HSEsol gives the (001) surface of WPd12 (Im-3) (11.0 Å film) a calculated band gap of 0.00 eV. GGA-PBEsol predicts that a (100) slab of GaAuCa (Imm2) (9.0 Å slab) has a calculated band gap of 0.00 eV.